Computed values

| compound | symmetry | system | theory | result | experiment |
|---|---|---|---|---|---|
| TaMo2O6 | P42nm | transition: Néel | r²SCAN+U fit to orders | mean-field Néel temperature T_N from energy mapping 274 K; Curie-Weiss temperature from energy mapping 100 K; spin-wave bandwidth from exchange constants fitted to magnetic orderings 101 meV; magnon velocity from energy mapping 9.8 km s⁻¹ | - |
| Y2CoNi | I41md | transition: Néel | r²SCAN fit to orders | mean-field Néel temperature T_N from energy mapping 536 K; Curie-Weiss temperature from energy mapping 367 K; spin-wave bandwidth from exchange constants fitted to magnetic orderings 562 meV; magnon velocity from energy mapping 63.6 km s⁻¹ | - |
| Ti2RuO6 | P2_1/c | transition: Néel | r²SCAN+U fit to orders | mean-field Néel temperature T_N from energy mapping 615 K; Curie-Weiss temperature from energy mapping -761 K; spin-wave bandwidth from exchange constants fitted to magnetic orderings 174 meV; magnon velocity from energy mapping 58.4 km s⁻¹ | - |
| Ba4Sm4Zn2Ni2Mn2Fe2O21 | P-4m2 | transition: Néel | r²SCAN fit to orders | mean-field Néel temperature T_N from energy mapping 554 K; Curie-Weiss temperature from energy mapping -351 K | - |
| Mo2O3 | R-3c | transition: Néel | r²SCAN+U fit to orders | mean-field Néel temperature T_N from energy mapping 1216 K; Curie-Weiss temperature from energy mapping -1286 K; spin-wave bandwidth from exchange constants fitted to magnetic orderings 206 meV; magnon velocity from energy mapping 56.3 km s⁻¹ | - |
| Fe3GaO6 | P-1 | transition: Néel | r²SCAN fit to orders | mean-field Néel temperature T_N from energy mapping 1088 K; Curie-Weiss temperature from energy mapping -1244 K; spin-wave bandwidth from exchange constants fitted to magnetic orderings 167 meV; magnon velocity from energy mapping 22.1 km s⁻¹ | - |
| Mn(O2)(SO4)·7H2O | P-1 | transition: Néel | r²SCAN+U+rVV10 fit to orders | mean-field Néel temperature T_N from energy mapping 218 K; Curie-Weiss temperature from energy mapping -220 K; spin-wave bandwidth from exchange constants fitted to magnetic orderings 37 meV; magnon velocity from energy mapping 20.6 km s⁻¹ | - |
| α-NiS | P63/mmc | transition: Néel | r²SCAN fit to orders | mean-field Néel temperature T_N from energy mapping 1102 K; Curie-Weiss temperature from energy mapping -1102 K; spin-wave bandwidth from exchange constants fitted to magnetic orderings 457 meV; magnon velocity from energy mapping 187.3 km s⁻¹ | Curie-Weiss temperature -3000 K (β, NiAs type, powder, approximate, fit 300-750 K, magnetic susceptibility) |
| MnO2 | I4/m | transition: Néel | r²SCAN fit to orders | mean-field Néel temperature T_N from energy mapping 184 K; Curie-Weiss temperature from energy mapping -162 K; spin-wave bandwidth from exchange constants fitted to magnetic orderings 34 meV; magnon velocity from energy mapping 6.3 km s⁻¹ | MnO2 (phase not stated): Curie-Weiss temperature -480 K |
| K2Ba3Nb2Re2O13 | Cmcm | transition: Néel | r²SCAN fit to orders | mean-field Néel temperature T_N from energy mapping 457 K; Curie-Weiss temperature from energy mapping -1173 K; spin-wave bandwidth from exchange constants fitted to magnetic orderings 154 meV; magnon velocity from energy mapping 93.7 km s⁻¹ | - |